First-principles data

| Crystal | Case | Method | Remark | Lowest principal static dielectric constant | Intermediate principal static dielectric constant | Maximum principal static relative permittivity |
|---|---|---|---|---|---|---|
| rutile TiO2 with 1 Si for Ti in 8 formula units | (001) film at -2% biaxial strain, space group C2/m, the ideal rutile cell's axes a ≤ b, single domain at 0 K and fixed strain | r²SCAN+rVV10 with PBEsol's Born charges and ε∞ | this method missed its lab check; undoped rutile TiO2 comes out much too soft | 71.5 | 94.9 | 104 |
| anatase TiO2:Si (3 Si_Ti per 8 f.u.) | one quasirandom arrangement, sp. gr. P2, ideal anatase axes labeled so that a ≤ b, monodomain at T = 0 K, cell parameters fixed at zero-stress values | r²SCAN+rVV10 with PBEsol's Born charges and ε∞ | this method missed its lab check | 20.2 | 23.7 | 30.5 |
| rutile cell of 8 TiO2 formula units in which zirconium replaces 1 of the titanium atoms | (110) film clamped to the lattice of SnO2, space group P1, the ideal rutile cell's axes a ≤ b, single domain at 0 K and fixed strain | PBEsol | the same calculation in r2SCAN+rVV10 missed its lab check; functionals give different space groups; for one orientation of the dopants; the cell is polar, so this may be a frozen ferroelectric's response; undoped rutile TiO2 comes out much too soft | 57.7 | 80.9 | 227 |
| a (110) superlattice of rock-salt SrO and BaO | 3 and 1 cation planes in turn, stress-free, space group Pmmm, pseudocubic axes a ≤ b, single domain at 0 K and fixed strain | PBEsol | not checked against measurements | 29.7 | 32.8 | 47.7 |